We ran Stillinger-Weber (force field) on ZnHg3SSeTe2 (Fmm2) and found that its vt (polycrystal) is 1.556 km s⁻¹ and its Debye temperature derived from elastic moduli is 170.4 K. When NaTiAlTaO6 (No. 146) is calculated with SevenNet-0 (machine-learned potential), the vt (polycrystal) is 3.337 km s⁻¹ and the Debye temperature derived from elastic moduli is 485.7 K. When Mg3ZnCd2Se3Te3 (No. 8) is calculated with PET-MAD-S 1.6 (machine-learned potential), the vt (polycrystal) is 1.901 km s⁻¹ and the Debye temperature derived from elastic moduli is 205.1 K. When LaYSc2O8 (No. 8) is calculated with SevenNet-0 (machine-learned potential), the vt (polycrystal) is 2.821 km s⁻¹ and the Debye temperature derived from elastic moduli is 405.6 K. When Co4CN (No. 43) is calculated with PET-OMat-S (machine-learned potential), the vt (polycrystal) is 3.590 km s⁻¹ and the Debye temperature derived from elastic moduli is 572.1 K. We ran EAM (force field) on Ag5Pd3 (C2/m) and found that its vt (polycrystal) is 1.821 km s⁻¹ and its Debye temperature derived from elastic moduli is 241.9 K. We ran PBEsol on LiBaGaP2 (No. 12) and found that its vt (polycrystal) is 2.686 km s⁻¹ and its Debye temperature derived from elastic moduli is 319.2 K. When Ca2Co2BC (Imma) is calculated with SevenNet-0 (machine-learned potential), the vt (polycrystal) is 2.553 km s⁻¹ and the Debye temperature derived from elastic moduli is 329.0 K.